Computed values

- gas-phase oxidative addition Rh(MeCp) + CH3CH2I → Rh(C2H5)(MeCp)I: ωB97X-D3(BJ) ΔS_act at 298 K and 1 bar (triplet PES, separated reactants as reference) -169.4 J/(mol K), zero-point vibrational energy (ZPVE) contribution to the enthalpy of activation from the isolated reactants on the triplet surface -1.7 kJ/mol
- one incorporated water molecule, molecular or as an OH pair, in amorphous Ga-Zn-O with atomic ratio Ga:Zn = 1:2, at a site beside a void where it rests at charge 0 as two hydroxyls, with O bonded to Ga at 1.98 Å, Zn at 2.06 Å, Zn at 2.11 Å, and O bonded to Zn at 2.03 Å, Zn at 2.08 Å, Zn at 2.09 Å, Fermi level at the conduction band minimum, against water vapour: DD-PBE0 (remark: a learned potential made the glass; not checked against measurements, and a related check on crystals missed; without dispersion; one site in one model) ΔEf (charge 0) -1.28 eV
- bare Al(111) substrate, ordered monolayer of the phosphonic acid C11H26NO3P (R-PO(OH)2 → RPO3H* + ½ H2, R = 11-aminoundecyl), molecular coverage 4.84 nm⁻², 1 per periodic cell: optB88-vdW on rev-vdW-DF2 geometries (remark: this kind of calculation missed its lab check; such changes were mostly too negative; noisy by about 0.05 eV; a thicker slab binds a little more weakly) ΔΦ -2.16 eV
- the aqueous cleavage of the Si-N bond of SiF3-NHSiH3 (a cluster model of silicon nitride) by acid hydrolysis with H3O⁺, 4 further explicit waters, etchant at 1 mol/L, associative path: ωB97M-V/SMD//B3LYP-D4 (remark: this method missed its lab check; the change with temperature is unreliable; probably too high, as the hydronium must stay beside the bond; ωB97M-V's Si-N barriers are far below those from measured etch rates) overall free-energy barrier ΔG‡ (80 °C, largest climb from the reactants or any earlier minimum) 49.1 kJ/mol, base-10 logarithm of the per-bond Eyring rate in s⁻¹ at 80 °C and an etchant concentration of 1 mol L⁻¹ 5.6, overall free-energy barrier ΔG‡ (160 °C, largest climb from the reactants or any earlier minimum) 65.9 kJ/mol, base-10 logarithm of the per-bond Eyring rate in s⁻¹ at 160 °C and an etchant concentration of 1 mol L⁻¹ 5.0
- CH3OH adsorbed on Mo(321) precovered with 3.6 N(CH3)2 per nm², 1.11 nm² cell: rev-vdW-DF2 net Bader charge of the adsorbate -0.12 e, adsorption-induced work function change -0.11 eV, ω_max of the adsorbate (harmonic) 3214 cm⁻¹
- monoclinic ZrO2 (P2_1/c), Ru-for-Zr substitution (Ru_Zr), charge -1, spin 1/2, about C1 symmetry, nucleus: Ru with 6 O at 1.99 to 2.23 Å, part of the defect and with the most spin: hybrid DFT (HSE06) Voronoi spin population of the atom 0.867 electrons, local s-channel spin population (PAW-sphere projection) 0.004 electrons, p contribution to the site's PAW-sphere spin magnetisation 0.003 electrons, d contribution to the site's PAW-sphere spin magnetisation 0.822 electrons
- Hf (P6_3/mmc), Sb diffusing by the vacancy mechanism, Hf-site substitutional–vacancy pair, vacancy also on the Hf site: optB86b-vdW on r2SCAN geometries (remark: the same calculation in r2SCAN missed its lab check on differences between solutes) intrinsic diffusion activation energy (equilibrium vacancies) 3.00 eV, activation energy of diffusion at a fixed vacancy concentration 0.68 eV
- N on O's site with added H near the interface of amorphous Al2O3 on amorphous InGaZnO4, 2.7 Å into the amorphous InGaZnO4 from interface 2: DFT (r2SCAN) (remark: one site in one model; the defect moves or rebonds away from this site; an unsure charge correction; the passivant doesn't stay bonded at the defect; includes a wider rearrangement of the stack; its depth differs with its charge; not checked against measurements) passivation reaction energy referenced to H2 molecules, with the Fermi level at mid-gap of amorphous InGaZnO4 (negative = exothermic) -0.88 eV
- interstitial O atom near the interface of Al2O3 with GaN(0001), 3.8 Å from interface 1 into the amorphous Al2O3, Ga-polar (0001) GaN/Al2O3, 2 Al + 1 O neighbours in charge state 0, 3 Al in charge state -2: HISS (remark: one site in one model; the same calculation in HSE06 missed its lab check) (0/-2) charge transition level above the VBM of GaN 1.29 eV
- Al[CH3CH(CH2)CH3]2 adsorbate on the Al-terminated Ni2Al3(10-11) slab: r2SCAN+rVV10//rev-vdW-DF2 (remark: the same calculation in rev-vdW-DF2 missed its lab check) formation energy (reference species: Al(s), CH4(g), H2(g)) 4.45 eV
- amorphous gallium-zinc oxide (1:1 Ga:Zn), O atom (bonded to 2 Ga and 1 Zn; 3.24 Å from the defect) at interstitial H (charge +1; as a hydroxyl; nearest metals Ga at 2.4 Å, Zn at 2.6 Å, Zn at 2.6 Å, Ga at 2.6 Å and Zn at 2.7 Å): HSE06 on r2SCAN geometries (remark: such values missed their lab check; a learned potential made the glass) electric quadrupole coupling constant C_Q of the O-17 nucleus 5.56 MHz
- beta-Ga2O3 (C2/m), Li on Ga's site next to a vacancy of O, charge +1, spin 1/2, on the Ga site with 4 O at a mean 1.84 Å and the O site with 3 Ga at a mean 1.91 Å, about C1 symmetry, nucleus: Ga with 4 O at 1.83 to 1.89 Å, 1.89 Å from the atom with the most spin: DD-PBE0 on HSE06 geometries (remark: the sign means little, as η is near 1) ⁶⁹Ga quadrupole coupling constant -24.3 MHz
- bilayer of GaSe-type Ga2SeTe (Se-Ga-Ga-Te from the bottom) on SnSe2 sliding from AbC AbbA to AbC BccB stacking, stacking sequence read from the bottom up, capital letters denote anions, lattice-matched by strain: optB86b-vdW (remark: not checked against measurements; rough, as the gap is nearly or fully closed; sensitive to the choice of valence shells) interlayer binding energy (in AbC AbbA stacking) 19.98 meV/Å², sliding barrier per unit cell out of AbC AbbA stacking 26.03 meV per unit cell, energy barrier per interface area for sliding out of AbC AbbA stacking 1.993 meV Å⁻², sliding barrier out of AbC BccB stacking 13.72 meV per unit cell, peak interlayer shear stress (out of AbC AbbA stacking) 411 MPa
- diamond-cubic Ge (Fd-3m), S on Ge's site next to Sb on Ge's site, at the measured lattice, charge +1, atom: Sb with 3 Ge at 2.61 to 2.62 Å and 1 S at 3.31 Å, part of the defect: HSE06 ΔSCF on r2SCAN geometries (remark: such values missed their lab check, which had only other elements; one k-point can split like atoms by about 0.3 eV) Sb 3d core-level binding energy shift relative to substitutional Sb on the Ge site in charge state +1 -0.81 eV
- layered hexagonal (held flat) GaN with Ca on 16.7% of the cation sites and Hf on 16.7% of the cation sites, clamped to the wurtzite phase's (0001) plane at 0% biaxial strain, one quasi-random Ga32Ca8Hf8N48 cell: r2SCAN+rVV10 (remark: not checked against measurements) lattice constant a 3.348 Å, c-axis lattice parameter 5.008 Å
- nitrided SiO2 on Si(001), N atom (bonded to 3 Si at 1.73 to 1.83 Å; 3.2 Å from the defect's centre; 0.3 Å into the amorphous SiO2 from the interface) at a Si dangling bond (backed by three Si) with N in place of the Si (charge 0; 1.8 Å into the Si from the interface) in a stack: r2SCAN ΔSCF on HSE06 geometries (remark: atoms' shifts narrowly missed their lab check; one small model of the interface) N 1s peak position in binding energy (zero at the Si VBM, one-point experimental calibration) 397.76 eV